Computed values

At the r2SCAN level, Ta2O3(C2O4)2 (C2/m) shows an ε∞ of 3.29. According to r2SCAN, rhombohedral LaAgO₂ (R-3m) has a formation energy of -2.21 eV per atom. At the HSE06 level, tetragonal CaOsH₈ (P422) shows a calculated minimum direct energy gap of 3.12 eV. According to HSE06, orthorhombic Al₄P₂S₃ (Cmc2₁) has a calculated VBM–CBM gap of 3.05 eV. According to linear response in PBEsol, hexagonal ReB₂ has an EPC constant λ of 0.22. At the PBEsol level, LiBeGe (F-43m) shows an ω_log of 24.5 meV, a clean-limit London penetration depth of 33 nm, a superconducting coherence length in the clean limit of 285 nm, a superconducting gap anisotropy on the Fermi surface of 9 % and a λep⟨(ħω)²⟩ of 688 meV². At the HSE06, of the electrons alone, at long wavelengths level, Na2CuBN2 (I4/mmm) shows a birefringence magnitude of 0.665 and an optical index n of 2.022. At the HSE06 with spin-orbit coupling level, tetragonal Ba₂H₂ICl (P4mm) shows a direct–fundamental bandgap difference ΔEg in HSE06 with SOC of 0.01 eV, an overall single-axis fraction of the VBM spin texture (HSE06) of 50 % and a HSE06 VBM valley splitting of 0.000 meV.